DFT results

Task: estimate the MACE-MPA-0 (machine-learned potential) result for YLuO3 [P3m1] (1 + 1 superlattice).
Answer: elastic-constant Debye temperature TD 354.7 K

Task: estimate the DFT (PBE) result for monoclinic platinum diarsenide (PtAs2) [C2/c] (remark: doubtful).
Answer: reciprocal of the direction-averaged inverse hole effective mass 1.008 m0

Q: What does revPBE+D3(BJ) give for an atomically thin sheet of BiSbSe2Te?
A: The E_vac − E_CBM is 4.43 eV.

Task: estimate the rev-vdW-DF2 result for a sheet of GeBiSbTe4 (two layers, parallel, Te over Te).
Answer: unit-cell edge length a 4.274 Å, mean nearest-neighbour (NN) spacing 3.001 Å, thickness between the outermost atoms 26.34 Å and centre-to-centre interlayer spacing 15.11 Å

Q: What does hybrid DFT (HSE06) give for an atomically thin sheet of BiSbSe3 (double layer, interlayer rotation 180°, Se over a subsurface Se site)?
A: The theoretical smallest direct gap is 0.898 eV.

Task: estimate the WC result for an atomically thin sheet of SnBiSbTe4 (double layer, interlayer rotation 180°, Te over a subsurface Te site).
Answer: theoretical smallest direct gap 0.447 eV

Task: estimate the PET-OMAD-S (machine-learned potential) result for monoclinic AlGaAsSb [Pm] (2:2 superlattice).
Answer: mean atomic volume 25.8 Å³/atom

Q: What does DFT (PBEsol) give for monoclinic TaVNb2C2N2 [Pm] (1:1 superlattice)?
A: The theoretical band gap is 0.00 eV.